[r2SCAN+rVV10] alpha-cristobalite SiO2 (101) surface carrying 4.9 × 10¹⁴ single silanols/cm², band of the skeletal bend at CH bonded to two C and Hf (mixed with the skeletal bend at C bonded to three C and Hf; Hf-C stretch of CH bonded to two C and Hf; the 3rd highest in wavenumber of 3 such; one mode per cell) at the reacting site after the step O-H* + Hf(MeCp)2Me(OMe) → O-Hf(MeCp)Me(OMe)* + MeCpH, 1.6 nm² cell (remark: not checked against measurements; the product may have lower forms): infrared intensity (per cell, field normal to the surface) = 4.2 km/mol
[DFT (PBEsol)] clean Si(001)-2×1, band of the Sn-H stretch of SnH bonded to three Si (one mode per cell) at the reacting site after the step AsH3(g) → AsH2* + H* (at the two atoms of one dimer (bare Si and bare Sn)), 2.4 nm² cell (remark: not checked against measurements; the product may have lower forms; rough, from few k-points): infrared intensity (per cell, summed over both in-plane directions) = 85 km/mol